| compound | space group | system | functional | remark | result |
|---|---|---|---|---|---|
| AgBC4N4 | P-43m, #215 | N-site Br, substitution level 1/16 | HISS | doubtful | calculated widest gap near the Fermi level 3.261 eV |
| In4Ga2AsSb5 | P3m1, #156 | neutral Ga-on-Sb antisite defect (site 4 of 5), 36-atom supercell, elemental reference states | SOGGA | doubtful: it includes the strain energy of another functional's geometry | formation energy 1.17 eV |
| ordered Mg0.5Zn0.5La2 | P4/mmm, #123 | - | DFT (r2SCAN) | - | density of states within about 0.4 eV of the Fermi level 1.171 states/eV per atom |
| Ti5Ru4Cu | P4/m, #83 | neutral vacancy on the Ru sublattice, 30-atom supercell, elemental reference states | hybrid DFT (HSE06) | doubtful: it includes the strain energy of another functional's geometry | formation energy 3.36 eV |
| InGa3Al4SbAs7 | P1, #1 | - | DFT (r2SCAN) | - | hole mass (harmonic mean over directions) 0.182 m_e; energy of mixing from InGa3Al4As8 and InGa3Al4Sb8 in the C2 structure 17.33 meV/atom |
| PrCu2Ge2 | I4/mmm | - | SevenNet-l3i5 (machine-learned potential) | - | volume 17.9 Å³/atom |
| TaMn2Ga | P4/mmm, #123 | - | PBEsol+DMFT | - | largest lasting moment of a d shell in the paramagnet 1.219 μB; largest instantaneous moment of a d shell 2.252 μB |
| V2MoO6 | P4_2/mnm, #136 | (101)-oriented surface, 8.1 Å thin film | MACE-MPA-0 (machine-learned potential) | - | surface energy 0.81 J/m2 |